Crystal  Space group  Functional  400–700 nm absorption cross section per volume of a sphere in water in the small-particle limit [μm²/μm³]  700–1350 nm absorption cross section per volume of a sphere in water in the small-particle limit [μm²/μm³]
tetragonal La₃ZnAl₂  P4/mmm  DFT (r2SCAN)  14  3.6
tetragonal CaNi₂GeP  I4mm  DFT (r2SCAN)  18  9.9
tetragonal BaPd₂PtAs₂  I4/mmm  DFT (r2SCAN)  19  12
tetragonal BaPdAgSb₂  I4̄m2  r2SCAN+rVV10  19  8.4
cubic Sr₂NiRuO₆  Fm3̄m  r2SCAN+U  19  1.6
rhombohedral Ag₃ZnAl₃  R3m  DFT (r2SCAN)  9.5  3.6
monoclinic YSc₂Se₄  P2/m  DFT (r2SCAN)  5.0  14
tetragonal Ca₂MgAu₇  P4̄m2  DFT (r2SCAN)  29  6.2
cubic LiScPtIn  F4̄3m  DFT (r2SCAN)  10  11
hexagonal Sc₃CuAl₃Si₂  P6̄2m  DFT (r2SCAN)  13  4.5
orthorhombic NiRuIr  Ama2  DFT (r2SCAN)  7.2  2.1
stannite Cu2CdSnSe4  I-42m  DFT (r2SCAN)  8.7  4.6
monoclinic Co₄ZnGa₁₁  P2/m  DFT (r2SCAN)  7.0  3.7
TaAgAl  P21/m  DFT (r2SCAN)  13  5.6
orthorhombic SrNiIn  Pnma  DFT (r2SCAN)  24  6.2
cubic Ti₄N  Pm3̄m  DFT (r2SCAN)  13  5.5
monoclinic SrCuSn₄  P2₁/m  DFT (r2SCAN)  12  3.3
Ba3Ag4In2  C2/m  DFT (r2SCAN)  34  6.2
tetragonal NdPd₂As₂  I4/mmm  DFT (r2SCAN)  18  6.3
Ni8ZnGe2  Immm  DFT (r2SCAN)  22  3.8
orthorhombic YPdAl  -  DFT (r2SCAN)  21  4.9
hexagonal Ti₂CdC  P6₃/mmc  DFT (r2SCAN)  16  6.9
trigonal Sc₂Rh₁₂Si₇  P3̄  DFT (r2SCAN)  17  4.1
cubic NiHf₂S₄  Fd3̄m  DFT (r2SCAN)  19  6.7
HfNbRh6  P4/mmm  DFT (r2SCAN)  8.3  3.6
orthorhombic La₂Au₃Ga  Imm2  DFT (r2SCAN)  26  6.8
Nb2CoNi3  P63/mmc  DFT (r2SCAN)  12  3.0
rhombohedral Pt₃B₂  R3̄c  DFT (r2SCAN)  11  5.8
orthorhombic ScCoSi₂  Immm  DFT (r2SCAN)  12  6.1
β-GdH₂  -  DFT (r2SCAN)  17  21
cubic LaRh₃C  Pm3̄m  DFT (r2SCAN)  11  3.8
TlSr2CaCu2O7  P4/mmm  DFT (r2SCAN)  14  17